Calculated properties

Zn5CdS6 [Cm, monoclinic], neutral sulfur vacancy defect (site 4 of 6), 48-atom cell / HSE06 / computed largest energy gap near the Fermi level: 2.954 eV / computed HOMO-LUMO energy gap ΔEHL: 2.954 eV
GeBi2Te4 [R-3m] / optB86b-vdW / computed largest energy gap near the Fermi level: 0.672 eV / computed HOMO-LUMO energy gap ΔEHL: 0.672 eV [measured: band gap 0.18 eV]
Al2BP3 [Cm], neutral Al-on-P antisite (site 2 of 6), 72-atom cell / HSE06 / computed largest energy gap near the Fermi level: 0.901 eV / computed HOMO-LUMO energy gap ΔEHL: 0.901 eV
Mn2SrSb2 [P-3m1, trigonal] / HSE06 / computed largest energy gap near the Fermi level: 0.904 eV / computed HOMO-LUMO energy gap ΔEHL: 0.904 eV / maximum site-projected spin moment: 4.532 Bohr magnetons
In3AlN4 [P3m1], Zn substituting for In (site 1 of 6), 1 in 18 / HSE06 (remark: doubtful: a missing or small moment may come from starting with too little spin, or none) / computed largest energy gap near the Fermi level: 0.858 eV / computed HOMO-LUMO energy gap ΔEHL: 0.000 eV / net μ_spin per cell: 0.000 Bohr magnetons / maximum site-projected spin moment: 0.000 Bohr magnetons
Zn4CdMgS6 [P3m1, trigonal], neutral sulfur vacancy defect (site 1 of 6), 36-atom cell / HSE06 / computed largest energy gap near the Fermi level: 2.345 eV / computed HOMO-LUMO energy gap ΔEHL: 2.345 eV
InAl4P4Sb [R3m], neutral Sb vacancy, 40-atom cell / DD-r²SCANH / computed largest energy gap near the Fermi level: 0.486 eV / computed HOMO-LUMO energy gap ΔEHL: 0.486 eV / net μ_spin per cell: 1 Bohr magnetons / maximum site-projected spin moment: 0.193 Bohr magnetons
GaIn5P5Sb [Pmm2, orthorhombic] / DD-PBE0 / computed largest energy gap near the Fermi level: 0.511 eV / computed HOMO-LUMO energy gap ΔEHL: 0.511 eV